Q: What does r²SCAN+rVV10 with HSE06 band edges give for tin at the indium position (Sn_In) in rhombohedral Zn3In2Se6 (space group R3) (3a position (0, 0, 0.5), optimal growth conditions for forming this defect) (remark: further charges may be stable)?
A: The midgap formation energy is 0.37 eV.